DFT results

We ran r2SCAN meta-GGA on AlCoTi [I4mm] and found that its density of electronic states g(E) within roughly 0.4 eV on either side of the Fermi level is 0.892 states/eV per atom.

When S substituting for Te (site 2 of 2) in La8Bi3Te4Se [R-3m] (1 in 8) is calculated with r2SCAN meta-GGA, the density of electronic states g(E) within roughly 0.4 eV on either side of the Fermi level is 0.529 states/eV per atom.